{"formula": "(010) IrPtGeSi surface", "sg": "Pmc21", "case": "film thickness 12.2 Å", "xc": "r2SCAN+SOC", "remark": "doubtful: it includes the strain energy of another functional's geometry", "surface energy [J/m2]": 2.1}
{"formula": "(11-20) GaBSb2 surface", "sg": "R3m", "case": "film thickness 8.0 Å", "xc": "DFT-PBEsol", "calculated smallest direct gap [eV]": 0.670}